First-principles data

[r2SCAN ΔSCF on r2SCAN+rVV10 geometries] amorphous InGaZnO4 with a surface OH density of 6.9 nm⁻², surface O atom (bonded to H and Ga, and to Ru of the adsorbate; donating an H bond to O; 0.4 Å below the adsorbate-free surface's top heavy atom) beside intact adsorbed RuO4, surface coverage 0.86 nm⁻² (remark: its lab check passed, but had no case like this; one small patch, and a learned potential made the glass; the surface is metastable, as it has a lower form): initial-state contribution to the substrate-referenced oxygen 1s binding-energy shift = 0.54 eV
[r2SCAN ΔSCF on r2SCAN+rVV10 geometries] hydroxyl-covered (0001) face of alpha-Al2O3 bearing 15.3 bridged OH groups per square nanometre, O atom (in C2H6AlO3; bonded to 2 O) of the adsorbed product of the step O-AlMe2* + O3 → O-AlMe(OOOMe)* (earlier: AlMe3 monomer binds at O-H and loses Me as CH4), surface coverage 0.73 nm⁻² (remark: not checked against measurements; the product may have lower forms): initial-state part of the O 1s shift (relative to O bonded to 2 O in gaseous O3) = -6.43 eV
[r2SCAN ΔSCF] α-quartz SiO2 (P3221), Hf_Si–O_i pair, charge 0, atom: O with 1 O at 1.54 Å, 1 Hf at 2.05 Å and 1 Si at 2.08 Å, part of the defect (remark: such values missed their lab check): initial-state component of the oxygen 1s XPS chemical shift, referenced to the defect-free host = 1.61 eV
[r2SCAN ΔSCF on r2SCAN+rVV10 geometries] amorphous HfO2 with a surface OH density of 6.7 nm⁻², O atom (bonded to H and O, and to Hf of the surface; donating an H bond to O) of intact adsorbed H2O2, surface coverage 0.84 nm⁻² (remark: not checked against measurements; one small patch, and a learned potential made the glass): initial-state part of the O 1s shift (relative to O bonded to H and O in gaseous H2O2) = -0.23 eV